{"compound": "Sc5In2N7", "space_group": "C2/m", "system": "C2/m order with 48% unlike pairs", "method": "DFT-PBEsol", "mean atomic volume [Å³ per atom]": 11.6}
{"compound": "monoclinic Mg₂Sc₂MnS₆", "space_group": "C2/m, No. 12", "method": "MACE-MPA-0 (machine-learned potential)", "mean atomic volume [Å³ per atom]": 19.4}
{"compound": "cubic BaMgBiTaO₆", "space_group": "F-43m, No. 216", "method": "hybrid DFT (HSE06)", "mean atomic volume [Å³ per atom]": 12.9}
{"compound": "tetragonal Ta₃PdAu₂", "space_group": "P4/mmm, No. 123", "method": "SOGGA11", "mean atomic volume [Å³ per atom]": 17.1}